| crystal | system | functional | remark | G$_{rel}$ of the reactant complex (RC) at 25 °C, with the infinitely separated reactants set to zero [kJ mol⁻¹] | ΔG$_{TS1}$ relative to the sum of the isolated reactants (Si–O bond making, T = 25 °C) [kJ mol⁻¹] | free energy of intermediate 1 (adduct) at 25 °C with respect to the separated reactants [kJ mol⁻¹] | second-intermediate free energy referenced to the free reactants (adduct, 25 °C) [kJ mol⁻¹] | Gibbs energy ΔG of the post-reactive complex relative to the reactants at infinite separation (25 °C) [kJ mol⁻¹] |
|---|---|---|---|---|---|---|---|---|
| the aqueous cleavage of the Si-N bond of Si(OH)2-NH in the ring Si(OH)2NH(SiH2NH)3 (a cluster model of silicon nitride) by acid hydrolysis with H3O⁺ | 3 further explicit waters, etchant at 1 mol/L, associative path | ωB97M-V/SMD//B3LYP-D4 | this method missed its lab check | 19.6 | 41.1 | 39.7 | 40.4 | -29.5 |